Simulation summary

Within r2SCAN, GaSb (gallium antimonide) in F-43m (shear plane (111), shear direction [11-2], constant isotropic confining pressure 4 GPa, all other stresses relaxed, stress and strain zeroed after pressurization) is found to have an interatomic distance of the most elongated Ga-Sb neighbor pair at 0% applied shear strain of 2.600 Å, an interatomic distance of the most elongated Ga-Sb neighbor pair at 1.4% applied shear strain of 2.602 Å, an interatomic distance of the most elongated Ga-Sb neighbor pair at 3.5% applied shear strain of 2.606 Å, an interatomic distance of the most elongated Ga-Sb neighbor pair at 7% applied shear strain of 2.613 Å, an interatomic distance of the most elongated Ga-Sb neighbor pair at 10.5% applied shear strain of 2.619 Å and an interatomic distance of the most elongated Ga-Sb neighbor pair at 14% applied shear strain of 2.626 Å.